Calculated properties

BaLaMgO6Ru [I-4, #82], Rb_Ba defect, 1 in 4 by r2SCAN (remark: not the ground state) → total magnetization of the cell 11 μ_B, largest single-site spin moment (m_max) 1.587 μ_B
Cl3Cs2I3Zr [Fmm2, #42], Te_Cl defect (site 2 of 2), 16.7% Te by SOGGA (remark: doubtful) → total magnetization of the cell 0.111 μ_B, largest single-site spin moment (m_max) 0.038 μ_B
B2Ba2O6Sr [C2/m, #12], Cu_i^{0} defect, 33-atom cell by r2SCAN → total magnetization of the cell 1 μ_B, largest single-site spin moment (m_max) 0.047 μ_B
Ba2BiNSr [P4/mmm, #123], Vac_Sr^{0} defect, 30-atom cell by r2SCAN+D3(BJ)-ATM (remark: doubtful) → total magnetization of the cell 0.500 μ_B, largest single-site spin moment (m_max) 0.253 μ_B
Al3As2GaSb2 [P-4m2, #115], Vac_Sb^{0} defect, 32-atom cell by r2SCAN (remark: doubtful) → total magnetization of the cell 0.481 μ_B, largest single-site spin moment (m_max) 0.064 μ_B
HfPtS2Se2 [P3m1, #156], As_Se defect (next to 3 Pt), 1 in 8 by HSE06+D3(BJ) (remark: doubtful) → total magnetization of the cell 0.500 μ_B, largest single-site spin moment (m_max) 0.099 μ_B
delafossite CuAlO2 [R-3m], Ir substituting for Cu, 1 in 16 by r2SCAN+rVV10 → total magnetization of the cell 2 μ_B, largest single-site spin moment (m_max) 0.923 μ_B
Mg3Zn4O7 [R3], neutral Mg vacancy, 28-atom cell by r2SCAN → total magnetization of the cell 2 μ_B, largest single-site spin moment (m_max) 0.304 μ_B
FeO3Rb3 [C2/m, #12], Cd_Fe defect, 1 in 4 by PBEsol → total magnetization of the cell 4 μ_B, largest single-site spin moment (m_max) 3.388 μ_B
MgCo6GaC2 [Fm-3m], neutral Co-on-Mg antisite, 40-atom cell by LDA (remark: doubtful) → total magnetization of the cell 7.823 μ_B
Cd2Mg3S6Zn [P3m1, #156], Al_Zn defect, 1 in 4 by PBEsol (remark: doubtful: the moment doesn't fit the electron count, so bands are partly filled on this k-mesh) → total magnetization of the cell 0.546 μ_B, largest single-site spin moment (m_max) 0.033 μ_B
zirconium disulfide [P63mc, #186], Cl_S defect (site 1 of 2), 1 in 16 by PBEsol (remark: doubtful) → total magnetization of the cell 0.287 μ_B, largest single-site spin moment (m_max) 0.041 μ_B
Sr2BN2F [Pnma], In substituting for Sr (9-fold site), 1 in 16 by PBEsol → total magnetization of the cell 1 μ_B, largest single-site spin moment (m_max) 0.149 μ_B
FeIr6Pt [P4/mmm], neutral Pt vacancy, 32-atom cell by r2SCAN (remark: doubtful) → total magnetization of the cell 13.9 μ_B
zinc-blende aluminum nitride, Ru_Al defect, 12.5% Ru by LDA (remark: doubtful: the moment doesn't fit the electron count, so bands are partly filled on this k-mesh) → total magnetization of the cell 0.860 μ_B, largest single-site spin moment (m_max) 0.459 μ_B
PdS2SeSi [C2/m, #12], Bi_Se defect, 1 in 6 by SOGGA → total magnetization of the cell 0.999 μ_B, largest single-site spin moment (m_max) 0.170 μ_B
germanium dioxide [I4/m, #87], vanadium dopant on a Ge site, 8.33% V by PBEsol → total magnetization of the cell 1 μ_B, largest single-site spin moment (m_max) 0.791 μ_B
Cd6S5Se [Cm, #8], Vac_Cd^{0} defect (site 3 of 6), 36-atom cell by LDA (remark: doubtful) → total magnetization of the cell 0.485 μ_B, largest single-site spin moment (m_max) 0.054 μ_B
Cl3LiZn, Vac_Cl^{0} defect (2-fold site) in a sheet, 40-atom cell by r2SCAN+rVV10 → total magnetization of the cell 1 μ_B, largest single-site spin moment (m_max) 0.106 μ_B
ZnBa2O3 [C2/c], B dopant on a Zn site, 1 out of 4 by BEEF-vdW → total magnetization of the cell 0.938 μ_B, largest single-site spin moment (m_max) 0.051 μ_B
GaIn5P6 [C2, #5], Vac_P^{0} defect (site 1 of 3), 36-atom cell by r2SCAN+D3(BJ)-ATM (remark: doubtful: the moment doesn't fit the electron count, so bands are partly filled on this k-mesh) → total magnetization of the cell 0.833 μ_B, largest single-site spin moment (m_max) 0.056 μ_B
epsilon-iron monosilicide [P213, #198], Ir_Si defect, 25% Ir by BLYP (remark: doubtful: the moment doesn't fit the electron count, so bands are partly filled on this k-mesh) → total magnetization of the cell 6.665 μ_B, largest single-site spin moment (m_max) 1.727 μ_B
Al2Se2Te [I41md, #109], Bi_Se defect, 1 in 16 by r2SCAN → total magnetization of the cell 1 μ_B, largest single-site spin moment (m_max) 0.204 μ_B
MnRh2S4 [I41/amd, #141], Cu_Mn defect, 1 in 4 by r2SCAN → total magnetization of the cell 4 μ_B, largest single-site spin moment (m_max) 4.171 μ_B
Ag2Cs2HfSe4 [C222, #21], Nb_Hf defect, 1 in 4 by PBEsol → total magnetization of the cell 0.960 μ_B, largest single-site spin moment (m_max) 0.511 μ_B
HfSnO4 [Pmmm], Bi substituting for Hf (site 2 of 2), 1 in 4 by r2SCAN (remark: doubtful) → total magnetization of the cell 0.500 μ_B, largest single-site spin moment (m_max) 0.087 μ_B
AlO6RuSr [P312, #149], Vac_O^{0} defect, 27-atom cell by Hartree-Fock → total magnetization of the cell 7 μ_B, largest single-site spin moment (m_max) 2.153 μ_B
Cr4Te8V [P-3m1, #164], Sn_Cr defect (8-fold site), 1 in 8 by HSE06 → total magnetization of the cell 24.43 μ_B, largest single-site spin moment (m_max) 3.340 μ_B
MnHfF6 [Fm-3m], Y substituting for Hf, 1 in 4 by r2SCAN+rVV10 → total magnetization of the cell 19 μ_B, largest single-site spin moment (m_max) 4.437 μ_B
thortveitite-type Mn2P2O7 [C2/m], Bi substituting for Mn, 1 in 8 by r2SCAN+rVV10 (remark: not the ground state) → total magnetization of the cell 36 μ_B, largest single-site spin moment (m_max) 4.455 μ_B
Br6Li2MnTl [P-1, #2], Li_i^{0} defect, 30-atom cell by PBEsol → total magnetization of the cell 13 μ_B, largest single-site spin moment (m_max) 4.098 μ_B
stibnite (antimony trisulfide), Cu_Sb defect (5-fold site), 1 in 16 by rVV10 → total magnetization of the cell 2 μ_B, largest single-site spin moment (m_max) 0.475 μ_B